DFT results

Within HSE06 hybrid DFT, Zn$_{4}$InGaO$_{7}$ [P6$_{3}$/mmc, hexagonal] (uniaxial [1$\bar{1}$00] strain of +3%) is found to have a theoretical min. direct gap of 2.717 eV.